Calculated properties

When an F atom (in C5HF6O2; bonded to C; one of 6 alike) of reacted hexafluoroacetylacetone (enol) (split into C5HF6O2 (on Hf) and H (on O)) on aminated (001)-oriented monoclinic HfO2 with surface densities of 3.8 nm⁻² for bridging NH2 and 3.8 nm⁻² for bridging OH (adsorption density 0.95 nm⁻²) is calculated with PBEsol ΔSCF on r²SCAN+rVV10 geometries (remark: not checked against measurements; the surface is metastable, as it has a lower form; other products may be lower), the F 1s binding energy shift with respect to F bonded to C in Hhfac vapor, average of 6 like atoms is -1.79 eV.

We ran r²SCAN ΔSCF on r²SCAN+rVV10 geometries on an F atom (bonded to La of the surface; accepting 2 H bonds from O) of reacted ClF3 (split into ClF2 (on La) and F (on La)) on hexagonal La2O3(0001) hydroxylated to 10.0 OH groups/nm² (adsorption density 0.83 nm⁻²) (remark: not checked against measurements; one of several forms of this termination; the surface is metastable, as it has a lower form; other products may be lower; a little less sure, as it converged slowly) and found that its F 1s BE shift from the 3-atom average of F bonded to Cl in gas-phase ClF3 is -5.84 eV and its ΔBE_final(F 1s) vs. F bonded to Cl in gas-phase ClF3, averaged over 3 atoms of this kind is -1.69 eV.

When an F atom (bonded to Si of the surface; one of 2 alike) of reacted WF6 (split into F4W (on N) and 2 × F (on Si)) on clean β-Si3N4(10-10) surface (adsorption density 0.76 nm⁻²) is calculated with r²SCAN ΔSCF on r²SCAN+rVV10 geometries (remark: not checked against measurements; other products may be lower), the ΔBE(F 1s) vs. F bonded to W in WF6(g) is -1.32 eV, the initial-state term of ΔEB(F 1s) relative to F attached to W in WF6 gas is -0.94 eV and the final-state component ΔE_final of the F 1s shift from F bonded to W in WF6 gas is -0.38 eV.

When an F atom (bonded to S, and to Zr of the surface) of intact adsorbed SF6 on pristine (-111) facet of m-ZrO2 (adsorption density 0.75 nm⁻²) is calculated with PBEsol ΔSCF on r²SCAN+rVV10 geometries (remark: not checked against measurements; less sure, as electrons probably drifted into a level that the hole pulls down), the ΔBE(F 1s) vs. F bonded to S in SF6(g) is -0.90 eV.

When an F atom (in ClF, which has no bond to the surface; bonded to Cl) of reacted ClF3 (split into ClF (with no bond to the surface), CH3F (with CH3 from the slab, with no bond to the surface) and F (on Si)) on α-cristobalite SiO2(101) with 4.9 Si-CH3 per nm² (coverage 0.61 per nm²) is calculated with HSE06 ΔSCF on r²SCAN+rVV10 geometries (remark: not checked against measurements; other products may be lower; less sure, as electrons probably drifted into a level that the hole pulls down), the F 1s BE shift from the 3-atom average of F bonded to Cl in gas-phase ClF3 is -1.00 eV.